When Br migration by the interstitial mechanism in TaN (P-6m2) (at rest Br takes a site of N and pushes that atom out, in the fastest direction, along [001], under 1 bar each of HBr and H2, as if the solution stayed dilute and no compound formed) is calculated with r2SCAN+rVV10 + harmonic transition-state theory on rescaled r2SCAN geometries and vibrations (remark: not checked against measurements; the small cell strains the interstitial, raising its energy; the small cell strains the saddle, raising its energy; a lower path may have been missed; reaching this path from the most stable site may cost more), the log10 of the permeability in atoms/(m s) (100 °C) is -221.9, the log10 of the permeability in atoms/(m s) (400 °C) is -115.6 and the log10 of the permeability in atoms/(m s) (800 °C) is -66.3.
We ran r2SCAN + harmonic transition-state theory on Br diffusing interstitially in W (Pm-3n) (under 1 bar of Br2, as if the solution stayed dilute and no compound formed) (remark: not checked against measurements; the small cell strains the saddle, raising its energy) and found that its log10 of the permeability in atoms/(m s) (100 °C) is -117.9, its log10 of the permeability in atoms/(m s) (400 °C) is -57.7 and its log10 of the permeability in atoms/(m s) (800 °C) is -29.7.
We ran PBEsol + harmonic transition-state theory on rescaled r2SCAN geometries and vibrations on Cl diffusing interstitially in NbAl3 intermetallic (I4/mmm) (in the fastest direction, within the (001) plane, under 1 bar each of HCl and H2, as if the solution stayed dilute and no compound formed) (remark: not checked against measurements) and found that its log10 of the permeability in atoms/(m s) (100 °C) is -68.6, its log10 of the permeability in atoms/(m s) (400 °C) is -30.3 and its log10 of the permeability in atoms/(m s) (800 °C) is -12.4.
We ran PBEsol + harmonic transition-state theory on rescaled r2SCAN geometries and vibrations on S diffusing interstitially in tantalum silicide (TaSi2) (P6_222) (at rest S takes a site of Si and pushes that atom out, in the fastest direction, along [001], under 1 bar each of H2S and H2, as if the solution stayed dilute and no compound formed) (remark: not checked against measurements; one saddle of the network is mostly a move of host atoms, with an assumed prefactor; reaching this path from the most stable site may cost more) and found that its log10 of the permeability in atoms/(m s) (100 °C) is -57.7, its log10 of the permeability in atoms/(m s) (400 °C) is -23.4 and its log10 of the permeability in atoms/(m s) (800 °C) is -7.4.
We ran r2SCAN+rVV10 + harmonic transition-state theory on rescaled r2SCAN geometries and vibrations on C diffusing interstitially in titanium silicide (Ti5Si3) (P6_3/mcm) (in the fastest direction, along [001], under 1 bar each of CH4 and H2, as if the solution stayed dilute and no compound formed) (remark: not checked against measurements; a lower path may have been missed; beyond the dilute limit, so only a formal value) and found that its log10 of the permeability in atoms/(m s) (100 °C) is -4.2, its log10 of the permeability in atoms/(m s) (400 °C) is 9.8 and its log10 of the permeability in atoms/(m s) (800 °C) is 16.5.
When C diffusing interstitially in iridium oxide (IrO2) (P4_2/mnm) (at rest C takes a site of O and pushes that atom out, in the fastest direction, along [001], under 1 bar each of CH4 and H2, as if the solution stayed dilute and no compound formed) is calculated with r2SCAN+rVV10 + harmonic transition-state theory on rescaled r2SCAN geometries and vibrations (remark: not checked against measurements), the log10 of the permeability in atoms/(m s) (100 °C) is -61.2, the log10 of the permeability in atoms/(m s) (400 °C) is -21.6 and the log10 of the permeability in atoms/(m s) (800 °C) is -3.1.
We ran r2SCAN+rVV10 + harmonic transition-state theory on rescaled r2SCAN geometries and vibrations on I migration by the interstitial mechanism in RuSi (Pm-3m) (at rest I takes a site of Si and pushes that atom out, under 1 bar of I2, as if the solution stayed dilute and no compound formed) (remark: not checked against measurements; the small cell strains the interstitial, raising its energy; the small cell strains the saddle, raising its energy; one saddle of the network is mostly a move of host atoms, with an assumed prefactor) and found that its log10 of the permeability in atoms/(m s) (100 °C) is -175.2, its log10 of the permeability in atoms/(m s) (400 °C) is -89.4 and its log10 of the permeability in atoms/(m s) (800 °C) is -49.6.
When F diffusing interstitially in RuTi intermetallic (Pm-3m) (under 1 bar each of HF and H2, as if the solution stayed dilute and no compound formed) is calculated with r2SCAN+rVV10 + harmonic transition-state theory on rescaled r2SCAN geometries and vibrations (remark: not checked against measurements), the log10 of the permeability in atoms/(m s) (100 °C) is -37.1, the log10 of the permeability in atoms/(m s) (400 °C) is -12.8 and the log10 of the permeability in atoms/(m s) (800 °C) is -1.4.